Calculated properties

gallium arsenide/In₀.₄₃₇₅Al₀.₀₆₂₅Ga₀.₅P grown on GaAs(001) | HSE06 + SOC | electron barrier from GaAs into In₀.₄₃₇₅Al₀.₀₆₂₅Ga₀.₅P 0.259 eV | hole barrier from GaAs into In₀.₄₃₇₅Al₀.₀₆₂₅Ga₀.₅P 0.494 eV | computed energy gap of GaAs 1.304 eV | computed energy gap of In₀.₄₃₇₅Al₀.₀₆₂₅Ga₀.₅P 2.058 eV